Q: What does PET-OMat-S (machine-learned potential) give for a barium atom occupying a strontium lattice site in monoclinic SrCa2YPt (P2/m) (site fraction 1/6)?
A: The ΔE_sub is -0.01 eV.

Task: estimate the r2SCAN result for an iridium atom occupying a nickel lattice site (site 1 of 2) in rhombohedral Ni4ZnO8 (R-3m) (site fraction 1/8) (remark: not the ground state; doubtful: the cells may differ in a second way, such as a distortion that only some of them made, so their differences needn't come from the stated change).
Answer: ΔE_sub 0.96 eV

Q: What does PET-OMat-S (machine-learned potential) give for a cadmium atom occupying a scandium lattice site (site 1 of 4) in monoclinic Sc4HfTiO10 (Cm) (site fraction 1/12)?
A: The ΔE_sub is 7.26 eV.

Q: What does PBEsol+D3(BJ) give for Ca substituting for Sr in Sr2H3NO6 (P-62m) (1 in 4) (remark: doubtful: it includes the strain energy of another functional's geometry)?
A: The ΔE_sub is 0.12 eV.

Task: estimate the PBEsol result for Pd substituting for Ir in IrCoNi2Al4 (R-3m) (1 in 4).
Answer: ΔE_sub 0.08 eV

Q: What does r2SCAN give for a magnesium atom occupying a titanium lattice site (3-fold site) in Ti3ZnC2 MAX phase (site fraction 1/24)?
A: The ΔE_sub is 2.19 eV.

Task: estimate the LDA result for an iodine atom occupying a polonium lattice site in cubic Ba2CdPoO6 (Fm-3m) (site fraction 1/4) (remark: doubtful: it includes the strain energy of another functional's geometry).
Answer: ΔE_sub -0.32 eV

Q: What does r2SCAN give for a cadmium atom occupying a germanium lattice site in tetragonal Hf2Ge (I4/mcm) (site fraction 1/8)?
A: The ΔE_sub is 2.80 eV.

Q: What does r2SCAN give for a cesium atom occupying a barium lattice site in K2NiF4-type Ba2ZrO4 (site fraction 1/10)?
A: The ΔE_sub is 4.79 eV.

Task: estimate the r2SCAN+D3(BJ)-ATM result for an yttrium atom occupying a bismuth lattice site (6-fold site) in pilsenite (Bi4Te3) (site fraction 1/16).
Answer: ΔE_sub -3.30 eV

Q: What does r2SCAN-L give for a gold atom occupying a palladium lattice site (site 1 of 3) in orthorhombic Pd4Ni2Ge2Si (Amm2) (site fraction 1/16) (remark: doubtful: it includes the strain energy of another functional's geometry)?
A: The ΔE_sub is 0.99 eV.

Task: estimate the PBEsol result for a nickel atom occupying a cobalt lattice site in trigonal Fe2Co (P-3m1) (site fraction 1/9).
Answer: ΔE_sub 0.31 eV